AuRuOsSc3 (I4/mmm) / PBEsol+DMFT / largest lasting moment of a d shell in the paramagnet: 0.037 μB / largest instantaneous moment of a d shell: 1.428 μB / mass enhancement of the quasiparticles: 1.022
In2Ga4AsP3Sb2 (C2) / PET-OMat-S+D3(BJ) (machine-learned potential) (remark: without LO-TO splitting) / highest zone-center phonon: 329 cm-1
strontium hexafluorogermanate (Fm-3m), -1.2% isotropic strain within the (111) plane / r2SCAN+SOC / energy relative to the unstrained cell: 0.575 meV/atom / mean in-plane stress, positive in tension: -0.411 GPa
TlSiTe3 (C2/m) / LDA / volume: 31 Å³/atom
ZrSnPt3Se10 (P3m1), at 3 GPa / r2SCAN+D3(BJ) / volume: 21 Å³/atom
Hf4N (Pm-3m) / r2SCAN / density of states within about 0.2 eV of the Fermi level: 0.841 states/eV per atom / Drude plasma energy (mean over directions): 4.101 eV / resistivity times mean free path, ρλ (mean over directions): 11.54 10⁻¹⁶ Ω m²
Ba4PO (P2/m) / PBEsol / volume: 39 Å³/atom
nickel arsenic sulfide (Pmn21) / SevenNet-l3i5 (machine-learned potential) / bulk modulus: 96 GPa
Ti2ZrHfN4 (I4/mmm) / N12 / volume: 10 Å³/atom
WLiRbO4 (I-4) / LDA / volume: 17 Å³/atom
TaLiNa2S4 (P-42m), +2% [100] uniaxial strain, lateral dimensions fixed / PBEsol / energy relative to the unstrained cell: 1.071 meV/atom / uniaxial stress, positive in tension: 0.472 GPa
Zn2AgLa (R-3m) / PBEsol / resistivity times mean free path, ρλ (mean over directions): 12.97 10⁻¹⁶ Ω m² / resistivity times mean free path, ρλ (in the basal plane): 11.35 10⁻¹⁶ Ω m² / resistivity times mean free path, ρλ (along c): 18.15 10⁻¹⁶ Ω m² / Poisson's ratio (Hill average): 0.362 / longitudinal speed of sound in a polycrystal: 3.547 km/s / transverse speed of sound in a polycrystal: 1.650 km/s
InMgF6 (Fm-3m) / r2SCAN+D3(BJ) / density of states within about 0.2 eV of the Fermi level: 1.309 states/eV per atom
Sn2Cd2La3 (Immm) / PBEsol / volume: 30 Å³/atom
austenite GaNiMn2 / HSE06 / volume: 14 Å³/atom
titanium orthosilicate (Cmmm) / PET-OMAD-S (machine-learned potential) (remark: without LO-TO splitting) / highest zone-center phonon: 840 cm-1